Formula	Space group	Case	Method	Remark	Result
tetramanganese nitride	Pm-3m	(111)-plane biaxial strain: +2.4%	DFT-PBE	doubtful: it includes the strain energy of another functional's geometry	E<sub>strain</sub> -7.320 meV/atom
α-quartz silicon(IV) oxide	P3<sub>1</sub>21	(0001)-plane biaxial strain: -1.2%	PET-OMat-S (machine-learned potential)	-	E<sub>strain</sub> 1.187 meV/atom; mean in-plane stress (negative in compression) -1.204 GPa
Ga<sub>5</sub>AlN<sub>6</sub>	P3m1	(0001)-plane biaxial strain: +1.6%	DFT-PBEsol	-	E<sub>strain</sub> 7.372 meV/atom; mean in-plane stress (negative in compression) 6.549 GPa
Tl2ZnTiS4	C2/m	+4.5% shear strain between [100] and [010]	PET-MAD-S 1.6 (machine-learned potential)	-	E<sub>strain</sub> 2.853 meV/atom; shear stress τ 0.894 GPa
hexagonal diamond Si	P63/mmc	+2.4% uniaxial strain along [1-100]	modified Tersoff (force field)	-	E<sub>strain</sub> 6.210 meV/atom; uniaxial stress (tension positive) 4.103 GPa
8H-carborundum	-	uniaxial strain ε = -1% along [1-100]	Vashishta (force field)	-	E<sub>strain</sub> 1.084 meV/atom; uniaxial stress (tension positive) -3.360 GPa
Ag<sub>3</sub>AuIn<sub>4</sub>N<sub>4</sub>I<sub>4</sub>	C2	uniaxial strain ε = +2.4% along [010]	DFT-PBEsol	-	E<sub>strain</sub> 2.004 meV/atom; uniaxial stress (tension positive) 1.109 GPa
InGa2AlAs4	R3m	-1% uniaxial strain along [0001]	DFT-PBE	-	E<sub>strain</sub> 0.911 meV/atom; uniaxial stress (tension positive) -1.109 GPa